First-principles data

hafnium scandium gallium nitride Hf<sub>4</sub>ScGaN<sub>2</sub> (P-6m2) by HSE06 hybrid DFT (remark: doubtful: it includes the strain energy of another functional's geometry) → formation enthalpy -1.1 eV per atom
titanium chromium antimonide Ti<sub>6</sub>CrSb<sub>2</sub> (Amm2) by TM (remark: doubtful: it includes the strain energy of another functional's geometry) → formation enthalpy -0.4 eV per atom
gallium niobium fluoride GaNbF<sub>8</sub> (Cmmm) by r²SCAN+D3(BJ) → formation enthalpy -3.1 eV per atom
Fe2Ni4SeS3 (Cm) by HSE06 hybrid DFT (remark: doubtful: it includes the strain energy of another functional's geometry) → formation enthalpy 0.0 eV per atom